Calculated properties

| Compound | Symmetry | System | Method | Result |
|---|---|---|---|---|
| HfPtSe2Te2 | P2/m | at 2 GPa | PBE+D3(BJ) | D(E) averaged from about 0.2 eV below to about 0.2 eV above EF 0.328 states/eV per atom |
| VSnO4 | Cmmm | +2.4% shear strain between [100] and [001] | AM05 | D(E) averaged from about 0.2 eV below to about 0.2 eV above EF 0.387 states/eV per atom; degree of spin polarisation around EF 99.78 %; largest atomic spin magnetic moment 0.999 μ_B; E(ε) − E(0) 2.596 meV atom⁻¹; shear stress 3.109 GPa |